Computed values

formula & space group & method & remark & CBM effective mass [m0] \\
\hline
SnHfGe2O7 & C2 & r2SCAN+D3(BJ)-ATM & - & 1.48 \\
BiAsS3 & No. 31 & r2SCAN+D3(BJ) & doubtful & 0.60 \\
AlYN2 & No. 12 & r2SCAN & - & 0.34 \\
YK2SbTe4 & No. 10 & r2SCAN & doubtful & 0.23 \\
ZrLiRb2OF5 & No. 107 & optPBE-vdW & doubtful & 7.77 \\
Pb2HgS2Se & P-3m1 & GLLB-SC & - & 0.24 \\
strontium monoaluminate (SrAl2O4) & No. 40 & r2SCAN & - & 0.45 \\
HfSn2S3Se3 & No. 156 & LDA & - & 0.41 \\
In2Ga2Se3Te & Cm & optB86b-vdW & - & 0.09 \\
GaInCs2Se4 & No. 5 & PBEsol+D3(BJ) & - & 0.26 \\
AlIn2YN4 & No. 6 & PBEsol & - & 0.14 \\
CuK4RbSb2 & No. 166 & PBEsol+D3 & - & 0.18 \\
InAl4As3Bi2 & Imm2 & r2SCAN & - & 0.05 \\
CdBeSi2As4 & No. 82 & HLE16 & doubtful & 0.14 \\
BaKSb & No. 129 & MVS & - & 0.91 \\
Zn3Pb3Se5Te & No. 156 & r2SCAN-L & - & 0.87 \\
CdMg3O4 & No. 44 & optPBE-vdW & - & 0.30 \\
RbKCs2S2 & No. 115 & HSE03+SOC & - & 0.36 \\
CdNa2GeS4 & No. 82 & SCAN+rVV10 & - & 0.32 \\
CaO3 & No. 41 & r2SCAN & - & 1.47 \\
In7PAs6 & No. 160 & r2SCAN+D4 & doubtful: the gap is so narrow that the bands may be inverted & 0.02 \\
Zn3BeTeS3 & No. 160 & PBEsol+D3(BJ) & - & 0.22 \\
LuLiSiCO6 & No. 146 & PBEsol & - & 0.92 \\
Zn2CdMgSe4 & No. 121 & MGGAC & - & 0.19 \\